Computed values

* beta-gallium oxide [C2/m]: PBEsol lowest zone-centre optic mode frequency (negative when imaginary) 105.7 cm^-1, lattice thermal conductivity (κ_xx + κ_yy + κ_zz)/3 at room temperature 16.64 W m⁻¹ K⁻¹, κ_l,avg (300 K, no isotope scattering) 16.80 W m⁻¹ K⁻¹ [observed: thermal conductivity 21 W/(m K) (β)]
* Cu₂ZrTi [P4mm]: MS-B86bl density of states within about 0.2 eV of the Fermi energy 0.632 states/eV per atom, ⟨v_F⟩ 4.037 10⁵ m/s
* RuPt2Li [P4/mmm]: LAK calculated band gap 0.00 eV
* PtPdTi [P6₃/mmc]: PBEsol density of states within about 0.2 eV of the Fermi energy 0.749 states/eV per atom, arithmetic mean of the Voigt and Reuss shear moduli 56.48 GPa, Young's modulus (Voigt–Reuss–Hill average) 155.5 GPa, elastic stiffness constant C11 322.2 GPa, elastic stiffness constant C12 197.4 GPa, elastic stiffness constant C13 121.5 GPa
* Zn₂Cd₂Be₃S₇ [R3m]: HSE06 calculated band gap 2.84 eV
* CdBa₂H₆ [Fm3̄m]: optB88-vdW electron effective mass m* 0.44 m₀
* SrO4 [P2/m]: rVV10 density of states within about 0.2 eV of the Fermi energy 1.180 states/eV per atom
* Al₂In₂AsSb₃ [Pmm2], keeping the In₂Ga₂AsSb₃ lattice: PBEsol (remark: without LO-TO splitting) highest phonon wavenumber at q = 0 (without LO–TO splitting) 324 cm^-1
* Sr2CdPbTe4 [P2/m]: r2SCAN+rVV10 (remark: doubtful: it includes the strain energy of another functional's geometry) formation enthalpy -1.18 eV per atom
* SrAl5 [F-43m], on the lattice of SrMg5: rMS-RPBEl (remark: doubtful) density of states within about 0.2 eV of the Fermi energy 0.575 states/eV per atom
* Ga₂In₂S₂TeSe [Pm]: r2SCAN (remark: doubtful: it relaxed to a cell whose proportions differ from the given one's by over 8%) electron effective mass m* 0.35 m₀
* Fr2MoOI5 [I4mm]: PBEsol (remark: not the ground state; doubtful: the gap is so narrow that the bands may be inverted) electron effective mass m* 0.82 m₀
* InHI [Immm]: PBEsol relative permittivity ε_r (electronic contribution, averaged over directions) 7.001, orientationally averaged refractive index in the long-wavelength limit 2.646
* InSbF₆ [C2/m], under +2.25% shear between [100] and [010]: SevenNet-l3i5+D3(BJ) (machine-learned potential) (remark: doubtful: the cells may differ in a second way, such as a distortion that only some of them made, so their differences needn't come from the stated change) strain energy per atom -1.612 meV atom⁻¹
* BeMgGe₂P₄ [I4̄], -3.6% isotropic strain within the (001) plane: PBEsol strain energy per atom 20.10 meV atom⁻¹, half-trace of the in-plane stress tensor (compression negative) -4.795 GPa
* Zr₆CN₅ [P3̄1m]: vdW-DF-cx density of states within about 0.4 eV of the Fermi energy 0.273 states/eV per atom